Computed values

At the r2SCAN+D3(BJ) level, a sheet of Sb2S3 (R-3m) (3 layers) shows a computed smallest direct gap of 0.658 eV. When bulk Sb2S3 (Pnma) is measured, the smallest direct gap is 1.72 eV (single crystal, direct, optical absorption).
At the PBEsol level, IrAl3 (C2/m) shows a volume of 14 Å³/atom.
At the PET-OMat-S (machine-learned potential) level, V_Sn⁰ in tetragonal ordered Sn0.5Si0.5O2 (P-42_1m) (24-atom supercell, referenced to the pure elements) shows a formation energy of 9.5 eV.
According to PBE, As_Ge (next to 2 Ge and 2 Sn) in orthorhombic SnGe5 (Imm2) (biaxially strained by +1.6% in the (100) plane ({110} in cubic notation), 10% replaced by arsenic) has a density of states within about 0.4 eV of the Fermi level of 0.245 states/eV per atom.
According to PBEsol, Y2Lu2O3S3 (Pm) has an energy of mixing from Y4O3S3 and Lu4O3S3 in the Pm structure of 3.534 meV/atom.
At the LDA level, V_Li⁰ in rhombohedral Li2RhPtGa4 (R-3m) (32-atom supercell, referenced to the pure elements) (remark: doubtful: it includes the strain energy of another functional's geometry) shows a formation energy of 0.9 eV.
According to PBE, the (100) surface plane of orthorhombic NbMoPd2Si2 (Pmn2_1) (film thickness 3.7 Å) has a density of states within about 0.2 eV of the Fermi level of 0.711 states/eV per atom.
At the PBEsol level, the (110) surface plane of orthorhombic CoNiB (Fmmm) (film thickness 5.3 Å) (remark: doubtful) shows a net magnetic moment of 0.3 μB/atom.